First-principles data

* As2O3 (Fdd2): r²SCAN+rVV10 heat of formation -1.26 eV/atom; vs experiment: As2O3 (phase not stated): formation enthalpy = -1.3627 eV/atom
* orthorhombic Cs₂Na₂HfTe₄ (#21): HSE06 calculated smallest valence-to-conduction band separation at the same k-point 2.91 eV, crystal density 4.07 g/cm³